Calculated properties

With PBEsol, we obtain for stannite Zn2CuInS4 (I-42m) an atomic volume of 20 Å³/atom.